Calculated properties

ordered Si0.5Sn0.5 (0001) [R-3m], film thickness: 6.9 Å, termination: H by PBEsol -> electron affinity 3.93 eV
LiH (lithium hydride) [Fm-3m], (110) facet, 11.4 Å thin film by HSE06 -> electron affinity 0.90 eV
CsI (cesium iodide), (110)-cut slab, around 10 Å in thickness by LDA -> electron affinity 1.41 eV
wurtzite zinc telluride (11-20) [P63mc], 8.6 Å thin film by PBEsol -> electron affinity 3.24 eV; vs measured: ZnTe (cubic, F-43m): electron affinity = 3.5 eV